At the r²SCAN+rVV10 level, In$_4$GeAs$_2$S [I$\bar{4}$] shows a calculated band gap of 0.16 eV. At the PBEsol level, Sc$_4$V$_{23}$NiGe$_{24}$ [C2] shows a calculated band gap of 0.00 eV. According to vdW-DF-cx, CrTeSe$_4$ [P2/m] has a calculated band gap of 0.00 eV. According to HSE06, La$_3$In$_5$O$_{12}$ [Ia$\bar{3}$d] has a calculated band gap of 3.67 eV. At the r2SCAN level, Ba$_2$PbSb$_2$O$_8$ [R$\bar{3}$m] shows a calculated band gap of 3.52 eV. At the HSE06 level, LiGeSbSe$_3$ [P1] shows a calculated band gap of 0.64 eV. According to HSE06, Bi$_4$Mn$_3$ScO$_{12}$ [C2] has a calculated band gap of 2.58 eV. At the DD-r²SCANH with spin-orbit coupling level, Bi3ScO6 [R-3] shows a calculated band gap of 3.71 eV. At the HSE06 level, beta-strontium orthosilicate [P2$_1$/c] shows a calculated band gap of 6.31 eV. At the HSE06 level, TbBi$_3$Se$_6$ [P2$_1$/m] (remark: 4f levels left out) shows a calculated band gap of 1.40 eV. According to r2SCAN, CoPt$_8$ [I4/mmm] has a calculated band gap of 0.00 eV. According to r2SCAN, SrCu$_2$Si$_2$ [I4/mmm] has a calculated band gap of 0.00 eV.